DFT results

DFT-PBEsol run on Ta9Pd26Si (space group I4/mmm) finished: mean density of states in a window of roughly ±0.4 eV centred on E_F = 0.402 states/eV per atom
DFT-r2SCAN run on SrMg11Ni (space group P-1), neutral N interstitial, 26-atom cell finished: mean density of states in a window of roughly ±0.4 eV centred on E_F = 0.467 states/eV per atom
DFT-PBEsol run on V2GaC MAX phase, Cl incorporated on the C sublattice (Cl_C), substituted fraction x = 1/8 finished: mean density of states in a window of roughly ±0.4 eV centred on E_F = 0.606 states/eV per atom
DFT-r2SCAN run on La3Rh9B2Ge (space group P-3m1), neutral Rh vacancy (10-fold site), 30-atom cell finished: mean density of states in a window of roughly ±0.4 eV centred on E_F = 0.497 states/eV per atom
r2SCAN+D3(BJ) run on W2TiMoS8 (space group Pmm2), P incorporated on the S sublattice (P_S) (next to 2 Mo and 1 W), substituted fraction x = 1/32 finished: mean density of states in a window of roughly ±0.4 eV centred on E_F = 0.312 states/eV per atom
DFT-HSE06 run on BaCa3Pd8 (space group P3m1), neutral vacant Pd site (Vac_Pd) (site 1 of 4), 36-site supercell finished: mean density of states in a window of roughly ±0.4 eV centred on E_F = 0.243 states/eV per atom
DFT-PBEsol run on Sr3CaZn2 (space group P4/mmm) finished: mean density of states in a window of roughly ±0.4 eV centred on E_F = 0.875 states/eV per atom
DFT-r2SCAN run on Ca2Pd6Sn (space group P-3), neutral O in an interstitial position (O_i), 27-site supercell finished: mean density of states in a window of roughly ±0.4 eV centred on E_F = 0.396 states/eV per atom
DFT-HSE06 run on NiCuAl2 (space group Fm-3m), Li substituting for Cu, 1 in 8 finished: mean density of states in a window of roughly ±0.4 eV centred on E_F = 0.177 states/eV per atom
r2SCAN+D3(BJ)-ATM run on In5Ga2As2Sb5 (space group R3m), neutral Sb vacancy (site 2 of 5), 42-atom cell finished: mean density of states in a window of roughly ±0.4 eV centred on E_F = 0.205 states/eV per atom
DFT (LDA) run on scandium monogermanide (space group Cmcm), As incorporated on the Ge sublattice (As_Ge), 25% As doping finished: mean density of states in a window of roughly ±0.4 eV centred on E_F = 0.434 states/eV per atom
HSEsol run on Ca2PdIn (space group P4/mmm), Cd substituting for In, 1 in 8 finished: mean density of states in a window of roughly ±0.4 eV centred on E_F = 0.407 states/eV per atom
HSE12s run on Ti4C2SbP (space group P-6m2) finished: mean density of states in a window of roughly ±0.4 eV centred on E_F = 0.394 states/eV per atom
DFT-r2SCAN run on Nb8V (space group I4/mmm), W incorporated on the Nb sublattice (W_Nb) (14-fold site), 12.5% W doping finished: mean density of states in a window of roughly ±0.4 eV centred on E_F = 1.255 states/eV per atom
vdW-DF-C09 run on NbMo (space group Pm-3m) finished: mean density of states in a window of roughly ±0.4 eV centred on E_F = 0.682 states/eV per atom
DFT-r2SCAN run on TaCoSi (space group Pnma), Al incorporated on the Si sublattice (Al_Si), substituted fraction x = 1/8 finished: mean density of states in a window of roughly ±0.4 eV centred on E_F = 0.448 states/eV per atom
DFT-r2SCAN run on La2Pd4Ge3As (space group P4mm), neutral vacant Pd site (Vac_Pd) (next to 2 As and 2 Ge), 30-site supercell finished: mean density of states in a window of roughly ±0.4 eV centred on E_F = 0.489 states/eV per atom
DFT-HSE06 run on Pt2Cu3Al4 (space group P2/m) finished: mean density of states in a window of roughly ±0.4 eV centred on E_F = 0.283 states/eV per atom
DFT-PBEsol run on YCuSi (space group P4/nmm), Pb substituting for Si, 1 in 8 finished: mean density of states in a window of roughly ±0.4 eV centred on E_F = 0.400 states/eV per atom
optB88-vdW run on Ca4Cu3Al (space group Pmm2), neutral vacant Ca site (Vac_Ca) (next to 7 Cu), 32-site supercell finished: mean density of states in a window of roughly ±0.4 eV centred on E_F = 0.653 states/eV per atom
DFT-r2SCAN run on Sr4Zn3Ga (space group Pmm2), neutral vacant Sr site (Vac_Sr) (next to 4 Ga and 3 Zn), 32-site supercell finished: mean density of states in a window of roughly ±0.4 eV centred on E_F = 0.752 states/eV per atom
DFT-HSE06 run on Nb6RhAu (space group Pm-3), Zr incorporated on the Nb sublattice (Zr_Nb), substituted fraction x = 1/24 finished: mean density of states in a window of roughly ±0.4 eV centred on E_F = 0.700 states/eV per atom
HSEsol run on Nb2MoRu (space group P4/mmm), neutral Mo-on-Ru antisite defect (Mo_Ru), 32-site supercell finished: mean density of states in a window of roughly ±0.4 eV centred on E_F = 0.336 states/eV per atom
DFT-PBEsol run on A15 V3Pt (space group Pm-3n), Pb substituting for Pt, 1 in 8 finished: mean density of states in a window of roughly ±0.4 eV centred on E_F = 1.183 states/eV per atom
DFT-HSE06 run on Ru2RhCo3Al6 (space group Pm), neutral vacant Co site (Vac_Co) (site 1 of 3), 36-site supercell finished: mean density of states in a window of roughly ±0.4 eV centred on E_F = 0.192 states/eV per atom
DFT-PBEsol run on Sc4Sb3Te (space group Cmmm), Hf incorporated on the Sc sublattice (Hf_Sc) (next to 5 Sb and 1 Te), substituted fraction x = 1/16 finished: mean density of states in a window of roughly ±0.4 eV centred on E_F = 0.380 states/eV per atom
DFT-PBEsol run on Ti3GaN2 (space group P63/mmc), Zr incorporated on the Ti sublattice (Zr_Ti) (3-fold site), substituted fraction x = 1/24 finished: mean density of states in a window of roughly ±0.4 eV centred on E_F = 0.477 states/eV per atom
DFT-r2SCAN run on NbW3Se6Te2 (space group P3m1), S substituting for Te (site 1 of 2), 1 in 8 finished: mean density of states in a window of roughly ±0.4 eV centred on E_F = 0.249 states/eV per atom
vdW-DF-cx run on Sc3AuO (space group I4/mcm) finished: mean density of states in a window of roughly ±0.4 eV centred on E_F = 0.490 states/eV per atom
DFT (LDA) run on Ti8In2C3N3 (space group P-3m1), Al incorporated on the In sublattice (Al_In), 25% Al doping finished: mean density of states in a window of roughly ±0.4 eV centred on E_F = 0.347 states/eV per atom
DFT-PBEsol run on La2CuGa4Al3 (space group C222), Si incorporated on the Ga sublattice (Si_Ga) (site 2 of 3), substituted fraction x = 1/12 finished: mean density of states in a window of roughly ±0.4 eV centred on E_F = 0.331 states/eV per atom
DFT (LDA) run on TaSn2PtSe8 (space group Pm) finished: mean density of states in a window of roughly ±0.4 eV centred on E_F = 0.267 states/eV per atom